First-principles data

With WC, we obtain for a neutral Cu-on-P antisite in Cu7P in Fm-3m (32-atom cell) a N(E) within ~0.4 eV of E$_F$ of 0.292 states/eV per atom. With r²SCAN, we obtain for Hf3Rh2Co in P4/mmm (remark: doubtful: a missing or small moment may come from starting with too little spin, or none) a N(E) within ~0.4 eV of E$_F$ of 0.891 states/eV per atom. With r2SCAN+SOC, we obtain for substitutional Pb on the Mg site (Pb$_{\mathrm{Mg}}$) in AgBaMg in Pnma (1-in-8 replacement) (remark: doubtful: it includes the strain energy of another functional's geometry) a substitution energy E$_{sub}$ of -0.98 eV. With HSE06, we obtain for a neutral Ge vacancy (5-fold site) in Ba2Pt4NiGe3 in P-4m2 (30-atom cell, from the pure elements) (remark: doubtful: it includes the strain energy of another functional's geometry) a defect formation energy of 1.28 eV. With HISS, we obtain for the (10-10) surface of LiYCu2P2 in P-3m1 (3.4 Å film) (remark: doubtful: it includes the strain energy of another functional's geometry) an E$_{surf}$ of 1.51 J/m2. Calculations on a neutral vacancy on the Na sublattice (V$_{\mathrm{Na}}$) in CaIrO3-type sodium trifluorozincate (30-atom supercell, referenced to the pure elements) with r²SCAN yield a defect formation energy of 6.12 eV. Calculations on Cu$_{12}$WZn$_2$ in C2/m with PET-OMat-S (machine-learned potential) yield an incompressibility of 138 GPa. Calculations on a (010) slab of Al$_7$Ga$_2$W$_2$ (~12 Å thick, indexed on the ordered crystal's axes) with BEEF-vdW yield a work function of 4.25 eV. Calculations on In substituting for Pd in PdNi4Cu3 in P2/c (1 in 4) with r²SCAN yield an a-axis lattice constant of 4.370 angstrom, a lattice constant b of 5.145 angstrom, a unit-cell parameter c of 8.404 angstrom, a mean dopant-site bond length (CN = 12) of 2.598 angstrom and a volumetric strain based on volume per atom of 1.052 %. With HSE06, we obtain for a neutral vacancy on the O sublattice (V$_{\mathrm{O}}$) in IK$_2$LaO$_6$ in Fm$\bar{3}$m (40-atom supercell, referenced to the pure elements) (remark: doubtful: it includes the strain energy of another functional's geometry) a defect formation energy of 2.44 eV. With N12-SX, we obtain for a neutral vacancy on the Ba sublattice (V$_{\mathrm{Ba}}$) (12-fold site) in Ba$_2$MgSr in P4mm (32 atoms per supercell) a N(E) within ~0.4 eV of E$_F$ of 1.109 states/eV per atom. With PBEsol, we obtain for ordered Cd$_{0.2}$Zn$_{0.8}$Se$_{0.8}$Te$_{0.2}$ in R3m a ΔE$_f$ of -0.55 eV per atom. With r²SCAN, we obtain for the (100) surface plane of ordered Ba$_{0.5}$Sr$_{0.5}$Au$_2$ in Immm (7.1 Å thick layer) an E$_{surf}$ of 0.77 J/m2. With PBEsol, we obtain for a neutral vacancy on the Hf sublattice (V$_{\mathrm{Hf}}$) in ordered Hf$_{0.5}$Ti$_{0.5}$N in P6$_3$/mmc (32 atoms per supercell) a N(E) within ~0.4 eV of E$_F$ of 0.323 states/eV per atom. With optB88-vdW, we obtain for substitutional As on the Se site (As$_{\mathrm{Se}}$) (next to 1 Mo and 2 Nb) in Mo$_3$NbS$_6$Se$_2$ in Pm (1-in-4 replacement) (remark: doubtful: it includes the strain energy of another functional's geometry) a substitution energy E$_{sub}$ of 1.61 eV. With HISS, we obtain for the (100) surface plane of Cl$_4$Cs$_2$O$_2$Os in I4/mmm (10.8 Å thick layer) a computed E$_g$ (direct) of 3.857 eV. Calculations on the (111) surface plane of H$_6$Na$_2$Pd in Fm$\bar{3}$m (16.7 Å thick layer) with HSE06 yield an ionization potential of 6.36 eV. With PBEsol, we obtain for a (001) slab of Au$_3$La$_3$Y$_2$ (slab thickness of about 11 Å, indexed in the ordered cell, Y atoms nearest the surface replaced with Sc) a N(E) within ~0.2 eV of E$_F$ of 1.643 states/eV per atom. With r²SCAN, we obtain for Ir$_3$Ru in I4/mmm a N(E) within ~0.4 eV of E$_F$ of 0.853 states/eV per atom. Calculations on LuO$_4$Y in Cm with r²SCAN (remark: doubtful) yield a hole conductivity effective mass (directional harmonic mean) of 2.096 mₑ. Calculations on substitutional Lu on the Cd site (Lu$_{\mathrm{Cd}}$) in stannite-type CdCu$_2$GeTe$_4$ (1-in-4 replacement) with MS-B86bl (remark: doubtful: it includes the strain energy of another functional's geometry) yield a substitution energy E$_{sub}$ of -0.94 eV. Calculations on Ta4Al3 in P6/mmm with r²SCAN yield an a-axis lattice constant of 5.112 angstrom and a unit-cell parameter c of 5.117 angstrom. Calculations on substitutional Ca on the Hf site (Ca$_{\mathrm{Hf}}$) (13-fold site) in Hf$_5$Te$_4$ in I4/m (1-in-15 replacement) with optB88-vdW yield a N(E) within ~0.4 eV of E$_F$ of 0.634 states/eV per atom. With rev-vdW-DF2, we obtain for a 2D slab of HfSeTe in P2$_1$/m (1L nanosheet) a cleaving energy of 0.30 J/m2. Calculations on the (110) surface plane of AuLa$_2$Rh$_2$ in Cmmm (3.8 Å thick layer) with WC yield a N(E) within ~0.2 eV of E$_F$ of 0.729 states/eV per atom. With r2SCAN+D3(BJ)-ATM, we obtain for the (10$\bar{1}$0) surface plane of HfMg$_2$Pt$_3$ in P$\bar{3}$m1 (11.8 Å thick layer) a N(E) within ~0.2 eV of E$_F$ of 0.464 states/eV per atom. Calculations on the (010) surface plane of ordered Mg$_{0.5}$Cd$_{0.5}$S$_{0.5}$Se$_{0.5}$ in Cm (10.4 Å thick layer) with HSE06 yield an average nearest-neighbor distance of 2.476 angstrom, a film thickness (nucleus to nucleus) of 8.936 angstrom and a minimum distance between any two atoms of 2.358 angstrom. With r2SCAN+D3(BJ)-ATM, we obtain for the (10$\bar{1}$0) surface plane of NTaW in P31m (4.5 Å thick layer) an E$_{surf}$ of 2.94 J/m2. Calculations on YScSi3Ge3 in C2/m with r²SCAN yield a N(E) within ~0.4 eV of E$_F$ of 0.334 states/eV per atom and a ΔE$_{mix}$ vs. C2/m Y$_2$Si$_3$Ge$_3$ and C2/m Sc$_2$Si$_3$Ge$_3$ of 17.47 meV atom⁻¹. With LDA, we obtain for a neutral N vacancy (next to 6 In) in ScInN2 in Pmmm (24-atom cell, from the pure elements) (remark: doubtful: it includes the strain energy of another functional's geometry) a defect formation energy of 2.14 eV. Calculations on a neutral vacancy on the Pb sublattice (V$_{\mathrm{Pb}}$) in AsPbRb in P6$_3$mc (24-atom supercell, referenced to the pure elements) with LDA (remark: doubtful: it includes the strain energy of another functional's geometry) yield a defect formation energy of 2.39 eV. Calculations on the (10$\bar{1}$0) surface plane of Ge$_2$V$_3$W$_3$ in R32 (7.9 Å thick layer) with r²SCAN yield an E$_{surf}$ of 2.73 J/m2.